Simulation summary

With r2SCAN meta-GGA, we obtain for a (110) slab of WTl₄O₅ (space group I4) an adsorption energy (E_ads) of H₂O of -0.51 eV.

Calculations on a (112) slab of Co₂ZrSi₂ (space group P4/nmm) (spin-restricted) with r2SCAN meta-GGA yield an E_surf of 2.06 J m⁻².

With r2SCAN meta-GGA, we obtain for TaAg₃Te₄ (space group Pm) an atomic volume of 29.1 Å^3/atom.

Calculations on CuRh₂Te (space group Fm-3m) with r2SCAN+rVV10 (remark: the magnetic order is undecided) yield a magnetization M of 0.20 μ_B/atom.

With DFT (PBEsol), we obtain for Sn₃ZrO₈ (space group P2₁2₁2) a magnetization M of 0.00 μ_B/atom.

Calculations on a (103) slab of NbAs (space group I4₁md) with r2SCAN+rVV10 yield an E_surf of 2.24 J m⁻².

With HSE06 hybrid DFT, we obtain for InBa₃S₄Cl (space group I4/mcm) a calculated E_g^dir of 3.99 eV and a calculated E_g^SOC of 3.84 eV.

Calculations on a (10-1) slab of Rb₂GeBr₄ (space group P2₁/m) with r2SCAN meta-GGA (remark: perhaps lowered by a distortion) yield an E_surf of 0.09 J m⁻².